r2SCAN ΔSCF on r2SCAN+rVV10 geometries predicts that a surface O atom (bonded to 2 La, and to Zr of the adsorbate; 0.2 Å below the adsorbate-free surface's top heavy atom) beside the adsorbed product of the step O-H* + Zr(NEtMe)4 → O-Zr(NEtMe)3* + HNEtMe on (0001)-oriented hexagonal La2O3 with a hydroxylated surface carrying 10.0 OH sites per nm² (coverage 0.83 per nm²) (remark: its lab check passed, but had no case like this; one of several forms of this termination; the surface is metastable, as it has a lower form; the substrate's O line converged slowly; the product may have lower forms) has an O 1s BE shift from the substrate line (initial-state part only) of 0.45 eV.

r2SCAN ΔSCF on r2SCAN+rVV10 geometries predicts that an O atom (in C4H12NO3Si; bonded to 2 O) of the adsorbed product of the step O-SiMe2(NMe2)* + O3 → O-SiMe(NMe2)(OOOMe)* (earlier: SiMe2(NMe2)2 binds at O-H and loses NMe2 as HNMe2) on hydroxylated α-cristobalite SiO2(101) (single silanols, 4.9 OH/nm²) (coverage 0.61 per nm²) (remark: its lab check passed, but had no case like this; the product may have lower forms) has an O 1s BE shift from the substrate line (initial-state part only) of 2.77 eV.